DFT results

Pt5GaP (P4/mmm, #123), on the lattice of Pt5SnP / DFT (r2SCAN) / lowest zone-centre optic mode frequency (negative when imaginary): 46.27 cm^-1
PbMnF6 (R-3m) / vdW-DF-C09 (remark: doubtful: it includes the strain energy of another functional's geometry) / ΔE_f: -2.57 eV atom⁻¹